Computed values

## antifluorite Na2Se (space group Fm-3m), (110) surface, 19.4 Å film
rSCAN results
IP: 4.87 eV

## GeSiN2O (space group P21), (100) surface, 19.2 Å film
PBE results
IP: 6.95 eV